First-principles data

PBEsol predicts that cubic B$_3$LiMg$_4$N$_6$ in No. 229 has a birefringence (extraordinary less ordinary index) of 0.000.